Simulation summary

formula	symmetry	system	functional	remark	result
Ca2CoMoO6	No. 87	-	LDA	-	electronic density of states near the Fermi level (within about 0.4 eV) 0.358 states/eV per atom; spin polarization near EF -74.32 %; highest spin moment of any atom 2.485 μ_B
CaO6S2	-	Na atom occupying a Ca lattice site (Na_Ca) in a sheet, 1 in 4	r2SCAN+D3(BJ)	-	total magnetization of the cell 1 μ_B; highest spin moment of any atom 0.040 μ_B
Hf2O8TiW	No. 6	-	PBEsol	-	electronic density of states near the Fermi level (within about 0.4 eV) 0.408 states/eV per atom; highest spin moment of any atom 0.000 μ_B
BSc3Tl	No. 166	C atom occupying a B lattice site (C_B), 1 in 7	HSE06	doubtful: it includes the strain energy of another functional's geometry	substitution energy E_sub -1.53 eV
AgBi2Pt	No. 164	-	v2-sregTM	-	electronic density of states near the Fermi level (within about 0.2 eV) 0.354 states/eV per atom; Fermi-surface average of vF 7.675 10⁵ m/s
AsNaNiO4	No. 2	neutral O interstitial (O_i), 42-atom cell	r2SCAN	-	total magnetization of the cell 12 μ_B; highest spin moment of any atom 1.692 μ_B
AgInMnTe3	No. 1	neutral Te interstitial (Te_i), 36-atom cell, from the pure elements	PBEsol	-	defect formation energy 1.25 eV
MgScY2	-	(110)-cut slab, about 7 Å thick, with Al for the outermost Mg	PBEsol	-	work function 3.15 eV